Within ωB97X-D3(BJ), gaseous Ni(PH3) (name: (phosphine)nickel) is found to have a charge on the Ni atom from Hirshfeld population analysis (HPA) of -0.09 e and a Hirshfeld partial charge on the phosphine ligand of 0.09 e.

Within DFT (r2SCAN), an In atom (neighbours O at 2.10, 2.11, 2.11, 2.15 and 2.23 Å; nearest metal Zn at 3.03 Å; 5.03 Å from the defect) at an O vacancy (charge +1; the missing O was bonded to 3 In and 1 Ga; nearest metals In at 1.8 Å, Ga at 2.0 Å, In at 2.5 Å, In at 2.6 Å and Zn at 3.2 Å) in reduced-density amorphous InGaZnO4 (ρ = 5.53 g cm⁻³) (remark: not checked against measurements; a learned potential made the glass; this method's Ga and In couplings were 30 to 70% too small in two measured radicals; the isotropic part lacks core polarization; this form is never the stable one in HSE06) is found to have a ¹¹⁵In Fermi contact hyperfine coupling of 157 MHz, a principal ¹¹⁵In hyperfine coupling constant of least magnitude of 153 MHz, a middle eigenvalue of the In-115 hyperfine matrix (ordered by magnitude) of 153 MHz and a strongest principal hyperfine coupling to the indium-115 nucleus of 163 MHz.

Hydrogen at an interstitial site (H_i) in beta-Si3N4 (net magnetization 0 μB (q = +1), 1 μB (q = 0), metastable geometry for q = +1) was studied in DFT (r2SCAN) (remark: a lower electronic state was found; one charge is never the lowest (negative U); one vibration describes it poorly; from an extrapolated curve; such values missed their lab check), where its Huang–Rhys factor for lattice relaxation after the charge-state change +1 → 0, evaluated in charge state 0 equals 37.

Within hybrid DFT (HSE06), erbium on the zirconium site (Er_Zr) in ferroelectric orthorhombic ZrO2 (remark: the host's gap may be too narrow; not checked against measurements; 4f levels left out) is found to have a (+1/-1) defect level above the top of the valence band of 0.86 eV and a (+1/-1) defect level below the bottom of the conduction band of 4.67 eV.

Al(C2H5)F2(ads) on Al3Ti(110) with Al termination was studied in rev-vdW-DF2 (remark: this method missed its lab check), where its ΔE_ads (negative for stable adsorption) equals -1.92 eV and its energy of formation from Al(s), CH4(g), HF(g) and H2(g) equals -3.18 eV.

Within PBEsol + Landauer transport, the H interstitial at the (111) twin boundary of MnP-type NiSi (solute coverage 2.63 atoms/nm²) (remark: the same calculation in r2SCAN missed its lab check on pure metals' clean boundaries; may not be converged) is found to have a solute-induced increase in specific grain boundary resistance of 0.090 fΩ m², a RA of 1.56 fΩ m², a mean probability of electron backscattering at the interface of 49.3 % and a Landauer conductance per unit area of 0.3150 ×10¹⁵ S/m².

CH3NC(CH)O adsorbed on Ru(10-11) was studied in rev-vdW-DF2, where its sum of net atomic Bader charges over the adsorbate equals -0.77 e, its ΔΦ (after minus before adsorption) at one adsorbate per 0.93 nm² equals 0.30 eV and its upper end of the adsorbate's harmonic vibrational spectrum equals 3009 1/cm.

Within PBEsol ΔSCF on r2SCAN+rVV10 geometries, a Cl atom (bonded to Hf, and to 2 Hf of the surface) of intact adsorbed HfCl4 on clean monoclinic HfO2(-111) surface (0.76 nm⁻² coverage) (remark: its lab check passed, but had no case like this; partly dissociated, with a bond stretched by over 18%) is found to have a Cl 2p3/2 core-level binding energy (CLBE, from the surface's pre-adsorption vacuum level, aligned to one measured peak) of 203.84 eV.

An O atom (bonded to 5 Zn; 3.43 Å from the defect) at interstitial H (charge -1; as H on metal; nearest metals Ga at 1.6 Å, Zn at 2.0 Å, Zn at 2.8 Å, Zn at 2.9 Å and Zn at 3.1 Å) in amorphous Ga-Zn oxide (Ga:Zn = 1:5) was studied in DFT (r2SCAN) (remark: not checked against measurements; a learned potential made the glass; usually not the lowest form at this charge; includes a lasting rearrangement of the glass; without the cell's charged background, about 0.2 eV higher per unit of positive charge; with the core hole its sign may differ), where its ΔE_B(O 1s, initial state) with respect to the pristine-film O average equals -0.47 eV and its initial-state contribution to the O 1s binding energy shift, referenced to the same atom with no defect present equals -0.11 eV.

Within hybrid DFT (HSE06), nitrogen on the silicon site (N_Si) in zinc-blende SiGe (an ordered alloy, charge 0, spin 1/2, about Td symmetry, nucleus: Ge with 4 Si at 2.40 to 2.43 Å, 4.1 Å from the atom with the most spin, mean of 12 alike) is found to have a spin density integrated over the atom's Voronoi cell of 0.012 electrons, a s-projected spin magnetization within the atom's PAW sphere of 0.003 electrons and an integrated p spin density inside the atomic PAW sphere of 0.004 electrons.

gaseous BaBr (name: barium monobromide) was studied in ωB97M-V//ωB97X-D3(BJ) (remark: not checked against measurements), where its VIE equals 4.88 eV, its first adiabatic ionization energy equals 4.90 eV, its vertical electron affinity EA_v equals 0.98 eV, its adiabatic EA equals 1.06 eV and its first VDE of the corresponding monoanion equals 1.03 eV.

polar orthorhombic (Pca21) Hf0.5Zr0.5O2 with Al on 6.25% of the cation sites, compensating vacancies on 1.56% of the O sites and uncompensated vacancies on 1.56% of the O sites (stress-free, one quasi-random Hf15Zr15Al2O62 cell) was studied in r2SCAN+rVV10, where its average Born effective charge of Al equals 3.37 e, its average Born effective charge of Hf equals 5.17 e, its average Born effective charge of Zr equals 5.19 e and its average Born effective charge of O equals -2.62 e.